pseudomorphic Au film on Al(111); rev-vdW-DF2 (remark: the same calculation in r2SCAN+rVV10 missed its lab check on wetting); energy change per atom on transferring metal from its unstrained bulk to monolayer 1 (negative when it wets): -0.30 eV; incremental formation energy per atom of layer 2 vs. unstrained bulk metal: -0.02 eV; incremental formation energy per atom of layer 3 vs. unstrained bulk metal: 0.05 eV; difference in surface energy between the 1 ML-covered and clean substrate, film atoms referenced to the bulk metal: -0.68 J/m^2; cohesive energy per atom of the first monolayer on the substrate, including film–substrate bonding, vs. free atoms (positive = bound): 3.67 eV; subsurface burial energy of the first monolayer, per atom (negative if burial is favored): -0.05 eV
pseudomorphic Al film on Mg(0001); rev-vdW-DF2 (remark: the same calculation in r2SCAN+rVV10 missed its lab check on wetting); energy change per atom on transferring metal from its unstrained bulk to monolayer 1 (negative when it wets): 0.36 eV; incremental formation energy per atom of layer 2 vs. unstrained bulk metal: 0.09 eV; incremental formation energy per atom of layer 3 vs. unstrained bulk metal: 0.08 eV; difference in surface energy between the 1 ML-covered and clean substrate, film atoms referenced to the bulk metal: 0.65 J/m^2; cohesive energy per atom of the first monolayer on the substrate, including film–substrate bonding, vs. free atoms (positive = bound): 2.99 eV; subsurface burial energy of the first monolayer, per atom (negative if burial is favored): -0.24 eV